Simulation summary

formula & space group & functional & remark & result \\
\hline
Zr$_{2}$W$_{3}$Al intermetallic & P6$_{3}$/mmc & DFT (r2SCAN) & - & ΔE$_{f}$ -0.2 eV atom⁻¹ \\
rubidium bromide (100) [Fm$\bar{3}$m]/scandium aluminate (100) [Pnma] & - & r²SCAN+rVV10 & - & interface separation energy 0.677 J m⁻²; minimum distance across the interface d$_{min}$ 2.76 Å; dipole-induced potential shift at the interface -1.81 eV \\
bilayer with W$_{0.25}$Mo$_{0.75}$Se$_{2}$ on top of Sb$_{2}$Te$_{2}$Se & - & r²SCAN+rVV10 & - & interlayer binding energy per unit area 16.0 meV/Å^2; interlayer distance 3.64 Å; interface dipole (ID) -0.00569 eV \\
aluminum molybdenum oxide Al$_{5}$MoO$_{9}$ & P$\bar{3}$ & DFT (r2SCAN) & - & maximum magnetic moment on an individual atom 0.94 μB; volume magnetization μ$_{0M}$ 0.00 T; E(lowest non-FM order) − E(FM) -67 meV per magnetic atom \\
film of aluminum(100) [Fm$\bar{3}$m] on lithium hydride (100) [Fm$\bar{3}$m] & - & r²SCAN+rVV10 with HSE06 band edges & this method failed a lab check: a barrier's change between two metals on one substrate & Φ$_{Bn}$ 1.85 eV; Φ$_{Bp}$ 2.12 eV \\
Na3CuTa4O12 & P42/nmc & DFT (r2SCAN) & - & epitaxial strain on silicon (001) at the optimal symmetry-conserving lattice match 0.3 %; minimum matching area on Si(001) within 2% lattice mismatch 59 Å²; misfit strain for the best simple symmetry-preserving match to Si(001) 0.3 %; misfit strain for the best simple lattice match to Si(001) 0.3 % \\
a-AlO$_{0.6}$N$_{0.6}$ on 4H-SiC & - & dielectric-dependent PBE0 & a learned potential made the glass & calculated electronic band gap of the insulating layer 4.70 eV \\
YCu$_{5}$(10$\bar{1}$0) [P6/mmm]/aluminum nitride (11$\bar{2}$0) [P6$_{3}$mc] & - & r²SCAN+rVV10 & this method failed a lab check: work of separation & interface separation energy 2.00 J m⁻² \\